First-principles data

With PBEsol, we obtain for the (001) surface of ScTaGe [P4/nmm] a specific surface energy of 1.2 J/m2.
Calculations on a Be2 Ga1 Ti2(110) slab [P4/mbm] with r2SCAN yield a specific surface energy of 2.4 J/m2.
With r2SCAN, we obtain for a Cr3 Si4(001) slab [I4/mmm] (spin polarization neglected) a specific surface energy of 2.5 J/m2.
Calculations on an Al1 Si1 W1(11-21) slab [P3212] with LDA yield a specific surface energy of 2.3 J/m2.
With r2SCAN, we obtain for a La1 Mg2 Ni9(10-14) slab [R-3m] a specific surface energy of 1.8 J/m2.
With r²SCAN+rVV10, we obtain for a S1 Sb1(120) slab [P21/c] a specific surface energy of 0.2 J/m2.
Calculations on an Al2 La1 Pt3(11-21) slab [P6/mmm] with r2SCAN yield a specific surface energy of 1.4 J/m2.
With r²SCAN+rVV10, we obtain for the (010) surface of Cs2NaGaP2 [Ibam] a specific surface energy of 0.2 J/m2.
Calculations on the (311) surface of Ag5Au5Zn2 [C2/m] with r2SCAN yield a specific surface energy of 0.9 J/m2.
With r²SCAN+rVV10, we obtain for a Cu6 Dy3 Sn5(011) slab [Immm] a specific surface energy of 1.2 J/m2.
Calculations on a Be2 Ca1 N2(103) slab [I4/mcm] with r2SCAN yield a specific surface energy of 1.3 J/m2.
Calculations on a Ca3 Ga3 N5(10-1) slab [P-1] with LDA yield a specific surface energy of 1.1 J/m2.